Formula, Symmetry, Case, Theory, Calculated band gap [eV]
InBN2, "P-6m2, no. 187", cell parameters taken from GaBN2, vdW-DF-cx, 0.00
LiCu4PSb2, "P4/mmm, no. 123", cell parameters taken from LiCu4PAs2, PBE+D3(BJ), 0.00